Simulation summary

Crystal & Space group & Case & Method & Remark & Surface formation energy [J m⁻²] \\
\hline
ordered In0.5Ga0.5P0.25Sb0.75(11-20) surface & P3m1, trigonal & 6.5-Å-thick slab & PET-OMat-S (machine-learned potential) & - & 0.4 \\
RaMnSbF & P4/nmm & (100) surface, 6.7 Å film & DFT-HSE06 & not the ground state; doubtful: it includes the strain energy of another functional's geometry & 0.8 \\
PdAg3(100) surface & Pmmn, orthorhombic & 9.3-Å-thick slab & DFT-r2SCAN & - & 1.0 \\
SrBeSbH & P3m1 & (11-20) surface, 16.8 Å film & MS-PBEl & doubtful: it includes the strain energy of another functional's geometry & 0.7 \\
CsLiCd3O4 & Cm & (010) surface, 5.6 Å film & TM & doubtful: it includes the strain energy of another functional's geometry & 0.9 \\
LaAgInGa(110) surface & F-43m, cubic & 10.0-Å-thick slab & HSE12+SOC & doubtful: it includes the strain energy of another functional's geometry & 0.7 \\
AuGaTe3 & P-1 & (010) surface, 19.2 Å film & BLYP & doubtful: it includes the strain energy of another functional's geometry & 0.0 \\
CoPTe(010) surface & P2_1/c, monoclinic & 11.5-Å-thick slab & PET-OMat-S (machine-learned potential) & - & 0.8 \\
CsHSe(010) surface & P2_1/m, monoclinic & 11.1-Å-thick slab & DFT-HSE06 & - & 0.1 \\
VWAsP(010) surface & Pmn2_1, orthorhombic & 17.1-Å-thick slab & DFT (LDA) & doubtful: it includes the strain energy of another functional's geometry & 2.4 \\
La3Pt4Ge2(010) surface & C2/m, monoclinic & 8.6-Å-thick slab & PET-OMat-S (machine-learned potential) & - & 1.0 \\
ScMoO4F(110) surface & C2/m, monoclinic & 10.5-Å-thick slab & DFT-r2SCAN & - & 0.6 \\